DFT results

## TlCuMgCdS4 (space group I-4)
r2SCAN results
high-frequency dielectric constant ε∞ (r2SCAN): 8.87

## ReNb3 (space group Fm-3m), (111) face
r2SCAN results
γ_surf: 2.90 J m⁻²